{"formula": "bare β-Si3N4(0001)", "case": "etch step *NH + HF(g) → F (on 1 Si) + *NH-H (HF splitting its H-F bond; once the site has reacted with 1 HF), 1.50 nm² cell", "xc": "r2SCAN+rVV10", "remark": "the surface is metastable, as it has a lower form; charges from the smooth valence density", "q_Bader summed over the atoms from the gas (adsorbed product state) [e]": -0.32}
{"formula": "amorphous InGaZnO4 with no adsorbates or capping groups", "case": "etch step COF2(g) → COF (on 1 Ga and 1 O) + F (on 2 Zn) (COF2 breaking its C-F bond), 1.16 nm² cell", "xc": "r2SCAN+rVV10", "remark": "one patch of a glass that a learned potential made; the saddle covers only a later part of the step; charges from the smooth valence density", "transition-state Bader charge summed over all atoms of the incoming gas [e]": -0.20}
{"formula": "amorphous SiO2 with a surface OH density of 4.1 nm⁻²", "case": "etch step (*O)2SiF2 + NH3(g) → (*O)SiF2(NH2) + *OH (NH3 breaking the Si-O back bond; once the site has reacted with 1 HF), at the Si that starts bonded to F at 1.57, F at 1.58, O at 1.59 and O at 1.61 Å, whose 1.59 Å bond breaks, 1.45 nm² cell", "xc": "r2SCAN+rVV10", "remark": "one patch of a glass that a learned potential made; one site of one small amorphous model; other bonds change too; the surface is metastable, as it has a lower form; charges from the smooth valence density", "q_Bader summed over the atoms from the gas (adsorbed product state) [e]": -0.03}
{"formula": "adsorbate-free MgO(100)", "case": "etch step F2(g) → F (on 1 Mg and 1 O) + F (on 1 Mg) (F2 breaking its F-F bond), 1.41 nm² cell", "xc": "r2SCAN+rVV10", "remark": "charges from the smooth valence density", "q_Bader summed over the atoms from the gas (adsorbed product state) [e]": -1.10}
{"formula": "a-Al2O3 with a surface fluorine concentration of 7.2 at./nm²", "case": "etch step HCl(g) → Cl (on 1 Al) + H (on 1 O) (HCl splitting its H-Cl bond, starting over Al and O), 1.11 nm² cell", "xc": "r2SCAN+rVV10", "remark": "one patch of a glass that a learned potential made; the surface is metastable, as it has a lower form; charges from the smooth valence density", "transition-state Bader charge summed over all atoms of the incoming gas [e]": -0.07}
{"formula": "fluorinated anatase TiO2(101), with 5.2 terminal F and 5.2 bridging F per nm²", "case": "etch step *TiF2 + HCl(g) → *TiF2-Cl + H (on 1 F) (HCl splitting its H-Cl bond), 1.16 nm² cell", "xc": "r2SCAN+rVV10", "remark": "charges from the smooth valence density", "transition-state Bader charge summed over all atoms of the incoming gas [e]": 0.06}